First-principles data

Q: What does SevenNet-0 (machine-learned potential) give for Ga₃InAs₂Sb₂ [#35] ((001) plane strained biaxially by +2%)?
A: The frequency of the lowest Γ-point optical mode (negative values denote imaginary frequencies) is 60.84 cm⁻¹.

Q: What does GGA-PBE give for GaCuPCl [#160] (+1.5% strain applied along the [0001] axis)?
A: The frequency of the lowest Γ-point optical mode (negative values denote imaginary frequencies) is 29.70 cm⁻¹.